Computed values

Calculations on Zr substituting for W in NbWCN (Pmm2) (under -4.5% of biaxial strain in the (010) plane (on the ordered crystal's own axes), 1 in 8) with DFT (r2SCAN) yield an energy of substitution of -0.6 eV.